Calculated properties

| Compound | System | Functional | Remark | Result |
|---|---|---|---|---|
| elementary step HCHO* + * → HCO* + H* on NiSi2(111) with Si termination | - | harmonic transition-state theory on optB88-vdW//rev-vdW-DF2 | the same calculation in rev-vdW-DF2 missed its lab check on barriers | log10 of the forward rate constant in s⁻¹ (200 °C) -1.3; log10 of the forward rate constant in s⁻¹ (300 °C) 1.2; log10 of the forward rate constant in s⁻¹ (400 °C) 2.9; log10 of the backward rate constant in s⁻¹ (300 °C, per site at unit coverages) 5.5; log10 of the reaction probability per collision from the gas (300 °C) -3.3 |
| H-elimination step cyclo[CCH(O)CH2CH2CHCH]* → cyclo[CCH(O)CH2CHCHCH]* + H* on an Ru(10-11) slab | - | harmonic transition-state theory on optB88-vdW//rev-vdW-DF2 | the same calculation in rev-vdW-DF2 missed its lab check on barriers | log10 of the forward rate constant in s⁻¹ (200 °C) 10.4; log10 of the forward rate constant in s⁻¹ (300 °C) 10.9; log10 of the forward rate constant in s⁻¹ (400 °C) 11.3; log10 of the backward rate constant in s⁻¹ (300 °C, per site at unit coverages) 6.5 |
| H-elimination step cyclo[C(CHCH2)CHCHCHCHCH]* → cyclo[C(CHCH)CHCHCHCHCH]* + H* on an Mo(111) slab | - | harmonic transition-state theory on r2SCAN+rVV10//rev-vdW-DF2 | the same calculation in rev-vdW-DF2 missed its lab check on barriers | log10 of the forward rate constant in s⁻¹ (200 °C) 4.6; log10 of the forward rate constant in s⁻¹ (300 °C) 6.0; log10 of the forward rate constant in s⁻¹ (400 °C) 7.0; log10 of the backward rate constant in s⁻¹ (300 °C, per site at unit coverages) 4.4; log10 of the reaction probability per collision from the gas (300 °C) 0.0 |
| Si(CH3)2(OC(CF3)(CHC(CF3)(O)))* → Si(CH3)(OC(CF3)(CHC(CF3)(O)))* + CH3* on the Ir(111) surface | - | harmonic transition-state theory on RPBE//rev-vdW-DF2 | - | log10 of the forward rate constant in s⁻¹ (200 °C) 6.8; log10 of the forward rate constant in s⁻¹ (300 °C) 7.7; log10 of the forward rate constant in s⁻¹ (400 °C) 8.4; log10 of the backward rate constant in s⁻¹ (300 °C, per site at unit coverages) 4.9 |
| the reaction Ti(NH2)Cl* → Ti(NH)Cl* + H* on N/Ti-terminated TiN(100) | - | harmonic transition-state theory on RPBE//rev-vdW-DF2 | the barrier may be too low, as DFT didn't follow the whole path | log10 of the forward rate constant in s⁻¹ (200 °C) 5.4; log10 of the forward rate constant in s⁻¹ (300 °C) 6.7; log10 of the forward rate constant in s⁻¹ (400 °C) 7.6; log10 of the backward rate constant in s⁻¹ (300 °C, per site at unit coverages) 10.5 |
| the reaction cyclo[CH2CHCHCHCHCH]* → CH2CHCHCHCHCH* on Cu(111) | - | harmonic transition-state theory on optB88-vdW//rev-vdW-DF2 | the same calculation in rev-vdW-DF2 missed its lab check on barriers | log10 of the forward rate constant in s⁻¹ (200 °C) -5.7; log10 of the forward rate constant in s⁻¹ (300 °C) -2.5; log10 of the forward rate constant in s⁻¹ (400 °C) -0.1; log10 of the backward rate constant in s⁻¹ (300 °C) 3.7 |
| the reaction Ta(NH3)I2* → Ta(NH3)I* + I* on N-terminated ε-TaN(10-11) | - | harmonic transition-state theory on optB88-vdW//rev-vdW-DF2 | the same calculation in rev-vdW-DF2 missed its lab check on barriers | log10 of the forward rate constant in s⁻¹ (200 °C) 12.5; log10 of the forward rate constant in s⁻¹ (300 °C) 12.5; log10 of the forward rate constant in s⁻¹ (400 °C) 12.6; log10 of the backward rate constant in s⁻¹ (300 °C, per site at unit coverages) 11.0 |
| reaction Rh(EtCp)(cod)* + H* → Rh(cod)* + EtCpH* on Rh(211) | EtCpH: 1-ethylcyclopentadiene, cod: 1,5-cyclooctadiene | harmonic transition-state theory on optB88-vdW//rev-vdW-DF2 | the same calculation in rev-vdW-DF2 missed its lab check on barriers; the barrier may be far too high, as the path may not begin at the reactant's lowest pose; only an estimate, as no saddle converged | log10 of the forward rate constant in s⁻¹ (200 °C, per site at unit coverages) -0.4; log10 of the forward rate constant in s⁻¹ (300 °C, per site at unit coverages) 2.2; log10 of the forward rate constant in s⁻¹ (400 °C, per site at unit coverages) 4.1; log10 of the backward rate constant in s⁻¹ (300 °C, per site at unit coverages) -10.2 |